First-principles data

TaN (space group P-6m2), cleavage through a sheet of Pd on Ta sites in the (10-10) plane, WC-type structure, 2.95 Pd per nm² or 1 per 4 primitive cells of the plane, neutral cell, cut between atomic planes 1.70 Å apart, with N outermost on one side and Ta on the other; r²SCAN (remark: r2SCAN probably overstates the clean faces' magnetism); energy per unit area to pull the two half-crystals rigidly apart by 0.25 Å: 0.513 J/m²; energy per unit area to pull the two half-crystals rigidly apart by 0.45 Å: 1.305 J/m²; energy per unit area to pull the two half-crystals rigidly apart by 0.5 Å: 1.519 J/m²; energy per unit area to pull the two half-crystals rigidly apart by 0.65 Å: 2.154 J/m²; energy per unit area to pull the two half-crystals rigidly apart by 0.9 Å: 3.088 J/m²; energy per unit area to pull the two half-crystals rigidly apart by 1.4 Å: 4.149 J/m²
CoSi2 (space group Fm-3m), cleavage through a sheet of O on Si sites in the (111) plane, fluorite-type structure, 2.05 O per nm² or 1 per 4 primitive cells of the plane, neutral cell, cut between atomic planes 1.53 Å apart, with Si outermost on both sides; r²SCAN (remark: r2SCAN probably overstates the clean faces' magnetism); unrelaxed cleavage energy at full separation: 2.954 J/m²
cubic Mo (space group Im-3m), (100) cleavage with H occupying interstitial sites on the fracture plane, H areal density 5.03 nm⁻², i.e. 1 per 2 in-plane primitive cells, uncharged cell, interlayer spacing 1.58 Å at the cut; r²SCAN (remark: r2SCAN probably overstates the clean faces' magnetism); energy per unit area to pull the two half-crystals rigidly apart by 0.25 Å: 0.351 J/m²; energy per unit area to pull the two half-crystals rigidly apart by 0.45 Å: 0.953 J/m²; energy per unit area to pull the two half-crystals rigidly apart by 0.65 Å: 1.671 J/m²; energy per unit area to pull the two half-crystals rigidly apart by 0.9 Å: 2.575 J/m²; energy per unit area to pull the two half-crystals rigidly apart by 1.4 Å: 4.109 J/m²; energy per unit area to pull the two half-crystals rigidly apart by 2.2 Å: 5.456 J/m²